Computed values

We ran AM05 on Pd2Mn [Immm] (remark: not the ground state; doubtful: it includes the strain energy of another functional's geometry) and found that its formation energy is -0.09 eV/atom.

When thiogallate-type cadmium aluminum selenide is calculated with vdW-DF-cx, the formation energy is -0.83 eV/atom.

When InH3 (indium trihydride) [Immm] is calculated with DFT-LDA, the formation energy is 0.29 eV/atom.

We ran r2SCAN meta-GGA on Mo2TiN [P4/nmm] and found that its formation energy is -0.87 eV/atom.

When NiPdSr [Imma] is calculated with r2SCAN meta-GGA, the formation energy is -0.29 eV/atom.

We ran DFT (PBEsol) on CdSrBa2S4 [Cmmm] and found that its formation energy is -1.65 eV/atom.

When HgSc2SeTe3 [P1] is calculated with HSE06 hybrid DFT, the formation energy is -0.98 eV/atom.

We ran rVV10 on P2Se3 (diphosphorus triselenide) [P-3m1] and found that its formation energy is 0.09 eV/atom.

When PtZr2Si2 [P4/mbm] is calculated with PET-OMat-S (machine-learned potential), the formation energy is -1.03 eV/atom.

We ran vdW-DF on Mo6B3C [Amm2] and found that its formation energy is -0.17 eV/atom.

When PbCaSr2S4 [P2/m] is calculated with mBEEF, the formation energy is -1.94 eV/atom.

When Hg3Sb2Br2 [P-1] is calculated with MS0 (remark: doubtful: it includes the strain energy of another functional's geometry), the formation energy is -0.28 eV/atom.

When Sn2Cd2La3 [Immm] is calculated with r2SCAN meta-GGA, the formation energy is -0.68 eV/atom.

We ran HSE06 hybrid DFT on ZrTi3Ge2 [I4mm] and found that its formation energy is -0.69 eV/atom.

We ran DFT (PBEsol) on LaInAlGe2 [P3m1] and found that its formation energy is -0.41 eV/atom.

When Sn2Ag [I4/mcm] is calculated with TPSS (remark: doubtful: it includes the strain energy of another functional's geometry), the formation energy is -0.05 eV/atom.

We ran BEEF-vdW on GeHf3C3Sn [Amm2] and found that its formation energy is 0.23 eV/atom.

We ran MS-PBEl on Ba5Sb4 [Cmce] and found that its formation energy is -1.12 eV/atom.

When InAsO2 [R-3m] is calculated with DFT (PBEsol), the formation energy is -1.09 eV/atom.

When BaSrAg4Ge2Si2 [Amm2] is calculated with HSE06 hybrid DFT, the formation energy is -0.29 eV/atom.

When ordered PtS1.5Te0.5 [P3m1] is calculated with optB88-vdW, the formation energy is -0.44 eV/atom.

We ran LAK on CdCu2GeS2Se2 [Fmm2] (remark: doubtful: it includes the strain energy of another functional's geometry) and found that its formation energy is -0.52 eV/atom.

We ran BEEF-vdW on MgPdYGe2 [I-4m2] and found that its formation energy is -0.66 eV/atom.

When SnLiP [P3m1] is calculated with rev-vdW-DF2, the formation energy is -0.33 eV/atom.